Compound & System & Functional & Remark & Result \\
\hline
amorphous Ga$_2$O$_3$ (a-Ga$_2$O$_3$) & O atom (bonded to 3 Ga; 3.89 Å from the defect) at interstitial H (charge +1; as a hydroxyl; nearest metals Ga at 2.4 Å, Ga at 2.5 Å, Ga at 2.8 Å, Ga at 3.0 Å and Ga at 3.1 Å) & r²SCAN & such values missed their lab check; a learned potential made the glass; includes a lasting rearrangement of the glass & nuclear quadrupole coupling constant C_Q of ¹⁷O 6.02 MHz; EFG asymmetry parameter η 0.28 \\
amorphous ternary oxide containing gallium and zinc in a mole ratio of 1 to 5 & O atom (bonded to 1 Ga and 3 Zn; 2.97 Å from the defect) at an O vacancy holding two H (charge +2; as one H on metal and a hydroxyl; the missing O was bonded to 1 Ga and 3 Zn; nearest metals Ga at 1.8 Å, Zn at 1.9 Å, Zn at 2.5 Å, Ga at 3.2 Å and Zn at 3.2 Å) & HSE06 on r²SCAN geometries & such values missed their lab check; a learned potential made the glass & nuclear quadrupole coupling constant C_Q of ¹⁷O 3.91 MHz \\
a-In–Ga–Zn–O with cation ratio In:Ga:Zn = 3:2:1 & O atom (bonded to 2 In and 1 Ga; 2.97 Å from the defect) at an O vacancy holding one H (charge -1; as H on metal; the missing O was bonded to 1 In, 1 Ga and 2 Zn; nearest metals Ga at 1.8 Å, Zn at 2.1 Å, In at 2.4 Å, Zn at 2.7 Å and Ga at 3.2 Å) & LAK on r²SCAN geometries & such values missed their lab check; a learned potential made the glass; it may ionize in a larger cell; metals trap two of the electrons, and in HSE06 such forms are almost never as stable as charge +1; the sign means little, as η is near 1 & nuclear quadrupole coupling constant C_Q of ¹⁷O 4.18 MHz \\
amorphous ternary oxide containing indium and zinc in a mole ratio of 2 to 1 & O atom (bonded to 3 In and 1 Zn at 2.05 to 2.34 Å), melt-quench model no. 8, without defects & HSE06 on r²SCAN geometries & such values missed their lab check; a learned potential made the glass & nuclear quadrupole coupling constant C_Q of ¹⁷O -3.78 MHz \\
amorphous InGaZnO$_4$ quenched at 3 K/ps & O atom (bonded to 2 In and 1 Ga; 3.28 Å from the defect) at interstitial H (charge -1; as a hydroxyl; nearest metals Ga at 2.3 Å, Zn at 2.4 Å, Zn at 2.5 Å, Zn at 2.6 Å and In at 2.6 Å) & LAK on r²SCAN geometries & such values missed their lab check; a learned potential made the glass; it may ionize in a larger cell; metals trap two of the electrons, and in HSE06 such forms are almost never as stable as charge +1 & nuclear quadrupole coupling constant C_Q of ¹⁷O 2.76 MHz \\
amorphous ternary oxide containing gallium and zinc in a mole ratio of 2 to 1 & O atom (bonded to 2 Ga and 1 Zn; 1.69 Å from the defect) at an O vacancy (charge +2; the missing O was bonded to 2 Ga and 1 Zn; nearest metals Ga at 2.0 Å, Ga at 2.4 Å, Zn at 2.9 Å, Ga at 3.0 Å and Zn at 3.7 Å) & LAK on r²SCAN geometries & such values missed their lab check; a learned potential made the glass; includes a lasting rearrangement of the glass & nuclear quadrupole coupling constant C_Q of ¹⁷O -6.14 MHz \\
amorphous In-Zn oxide (In:Zn = 5:1) & O atom (bonded to 4 In at 2.10 to 2.27 Å), defect-free, quenched sample 7 & r²SCAN & such values missed their lab check; a learned potential made the glass & nuclear quadrupole coupling constant C_Q of ¹⁷O 1.95 MHz; EFG asymmetry parameter η 0.37 \\
a-In–Ga–Zn–O with cation ratio In:Ga:Zn = 2:1:3 & O atom (bonded to 1 In and 3 Zn at 1.95 to 2.15 Å), melt-quench model no. 5, without defects & HSE06 on r²SCAN geometries & such values missed their lab check; a learned potential made the glass; the sign means little, as η is near 1 & nuclear quadrupole coupling constant C_Q of ¹⁷O -3.05 MHz \\